First-principles data

BiPtTiO6 (P212121)
functional: r2SCAN+rVV10
volume per atom: 12 Å3/atom

Ag6VBa (P4/nmm, tetragonal)
functional: r²SCAN
volume per atom: 22 Å3/atom

IrCu2O5 (P1, triclinic)
functional: r²SCAN
volume per atom: 10 Å3/atom

SnVAs2 (Cm, monoclinic)
functional: r2SCAN+rVV10
volume per atom: 22 Å3/atom

orthorhombic perovskite CrCaO3
functional: r²SCAN
volume per atom: 10 Å3/atom

CuNi3 (P63/mmc, hexagonal)
functional: r²SCAN
volume per atom: 11 Å3/atom

Cr5Mg2C3 (P21/m, monoclinic)
functional: r²SCAN
volume per atom: 12 Å3/atom

AgK2 (P6/mmm, hexagonal)
functional: r²SCAN
volume per atom: 38 Å3/atom

Mo16YO44 (P1, triclinic)
functional: r2SCAN+U
volume per atom: 16 Å3/atom

Ga3TiSi2 (Imm2, orthorhombic)
functional: r²SCAN
volume per atom: 17 Å3/atom

Cu2Ge2O5 (R-3m, rhombohedral)
functional: r²SCAN
volume per atom: 13 Å3/atom

In3Sr2N2 (P21/m, monoclinic)
functional: r²SCAN
volume per atom: 21 Å3/atom